First-principles data

## AgMoPt2 in #123
WC results
density of states within about 0.2 eV of the Fermi level: 0.565 states/eV per atom
mean Fermi velocity: 5.388 10⁵ m/s

## GaPtSi, thin (101)-oriented layer, slab thickness of about 10 Å, indexed in the ordered cell, Ga atoms nearest the surface replaced with Al
MS-PBEl results
remark: doubtful
density of states within about 0.2 eV of the Fermi level: 0.455 states/eV per atom

## Al3Pt2 (11-20) in #164, 8.4 Å thick film
r2SCAN+rVV10 results
density of states within about 0.2 eV of the Fermi level: 0.259 states/eV per atom

## H2CoO2 in P-3m1
LDA results
density of states within about 0.2 eV of the Fermi level: 0.897 states/eV per atom
spin polarisation near the Fermi level: -99.99 %
largest spin moment on one atom: 2.527 μB

## Cu4NiPt4, thin (001)-oriented layer, slab thickness of about 7 Å, indexed in the ordered cell, Cu atoms nearest the surface replaced with Ag
GGA-PBEsol results
density of states within about 0.2 eV of the Fermi level: 1.001 states/eV per atom

## Cu2SnTe3 (1 0 0) in #44, 8.6 Å thick film
GGA-PBEsol results
density of states within about 0.2 eV of the Fermi level: 0.605 states/eV per atom

## BaFe2Si2 (1 0 1) in #139, 11.4 Å thick film
LDA results
density of states within about 0.2 eV of the Fermi level: 0.965 states/eV per atom
spin polarisation near the Fermi level: -37.78 %
largest spin moment on one atom: 1.676 μB

## HfPd4Pt3 in #71
BEEF-vdW results
density of states within about 0.2 eV of the Fermi level: 0.859 states/eV per atom

## Mo4Sc3 (1 0 0) in #139, 7.9 Å thick film
r²SCAN results
density of states within about 0.2 eV of the Fermi level: 1.375 states/eV per atom

## In2O5V (0 0 1) in #63, 15.4 Å thick film
GGA-PBEsol results
density of states within about 0.2 eV of the Fermi level: 0.214 states/eV per atom
spin polarisation near the Fermi level: 91.61 %
largest spin moment on one atom: 1.049 μB

## CaCo2PSi (1 0 0) in #107, 7.6 Å thick film
v2-sregTM results
density of states within about 0.2 eV of the Fermi level: 0.765 states/eV per atom

## Hf2Se6Ta in #148
vdW-DF-C09 results
density of states within about 0.2 eV of the Fermi level: 0.424 states/eV per atom